Simulation summary

Formula & Case & Functional & Remark & Result \\
\hline
hydrogen-terminated silicon (111) with one Si-H bond per top-layer atom & etch step (*Si)3Si• + CHF3(g) → (*Si)3SiF + CHF2(g) (the dangling bond taking F from CHF3), 1.15 nm² cell & rev-vdW-DF2//r2SCAN+rVV10 & r2SCAN+rVV10 missed its lab check on barriers; semilocal DFT tends to lower or remove radicals' barriers & E_a (from the adsorbed state) 0.94 eV; E_TS (relative to separated reactants) 0.81 eV; reverse barrier from the adsorbed products 1.23 eV; overall barrier height (greatest energy of any state above any preceding one, desorption steps included) 0.94 eV \\
α-cristobalite SiO2(101) with 4.9 single silanols per nm² & reaction O-H* + SiH3(NMe2) → O-SiH3* + HNMe2 (first ligand exchange), 1.63 nm² cell & HSE06-D3(BJ)//r2SCAN+rVV10 with a CCSD(T) cluster correction & r2SCAN+rVV10 missed its lab check on barriers & activation energy E_a measured from the adsorbed state 0.33 eV; energy of the transition state with respect to the infinitely separated reactants -0.40 eV; reverse barrier from the adsorbed products 1.04 eV; overall kinetic barrier (largest E_later − E_earlier over all pairs of states, counting desorption) 0.72 eV \\
amorphous Al2O3 with 7.2 OH per nm² & reaction C5H9O2* + H2 → tBuCOOH + H* at a full inhibitor layer of pivalic acid (bound by tBuCOOH + OH* → C5H9O2* + H2O; 3.6 per nm²), 1.11 nm² cell & optB88-vdW//r2SCAN+rVV10 & r2SCAN+rVV10 missed its lab check on layers' densities and losses; a higher saddle may lie on the way; one patch of a glass that a learned potential made; the slab has a lower form & activation barrier relative to the adsorbed state 1.38 eV; apparent activation energy relative to the separated reactants 1.31 eV \\
amorphous Si3N4 surface with 4.3 F atoms and 4.3 NH groups per nm² & reaction Ru(tmm)(CO)3 → Ru(tmm)(CO)2* + CO (Ru(tmm)(CO)3 = tricarbonyl(trimethylenemethane)ruthenium), 1.16 nm² cell & HSE06-D3(BJ)//r2SCAN+rVV10 & r2SCAN+rVV10 missed its lab check on barriers; its edge-sharing tetrahedra may be unusually reactive; one patch of a glass that a learned potential made; the slab has a lower form & activation barrier relative to the adsorbed state 1.99 eV; apparent activation energy relative to the separated reactants 1.22 eV \\